Calculated properties

Formula, Space group, Theory, Result
KTlGe2Cl6, "C2/c, no. 15", r2SCAN+rVV10, Ge 4s-band center vs. VBM (occupied states) -5.25 eV; germanium 4p occupation number per atom 1.7; chlorine 3p occupation number per atom 5.4; Cl 3p-band center vs. VBM (occupied states) -2.19 eV
MoSb2, Cmc21, HSE06, computed SOC-corrected band gap 0.00 eV
Nb2ZnAl3, P63/mmc, r2SCAN, volume-normalised absorption cross-section of a small spherical particle in water over 400–700 nm 13 μm²/μm³; volume-normalised absorption cross-section of a small spherical particle in water over 700–1350 nm 5.2 μm²/μm³
plutonium pentafluoride, "I4/m, no. 87", HSE06, computed band-gap energy 3.68 eV